Task: estimate the DFT-LDA result for Br2InNbP2 in Pm.
Answer: computed band gap 0.0 eV

Q: What does HSE06@PBE give for a sheet of W2S3Se in Pm (1 layer)?
A: The computed band gap is 2.4 eV.

Task: estimate the hybrid DFT (HSE06) result for ordered InP0.5As0.5 in P-4m2.
Answer: computed band gap 0.6 eV

Q: What does r2SCAN+D3(BJ) give for In2SeS in P63mc?
A: The computed band gap is 1.0 eV.

Task: estimate the HSE03 result for a (0001) slab of Na3As-type Na3P (17.7 Å film).
Answer: computed band gap 0.9 eV

Q: What does DFT (PBEsol) give for C4Ti3W in R-3m?
A: The computed band gap is 0.0 eV.

Q: What does DFT (PBEsol) give for a (010) slab of ordered CdS0.25Se0.25Te0.5 in Cm (4.4 Å film)?
A: The computed band gap is 2.0 eV.

Task: estimate the HSE06@PBE result for a (11-20) slab of C2HfSi in P3m1 (8.2 Å film).
Answer: computed band gap 1.1 eV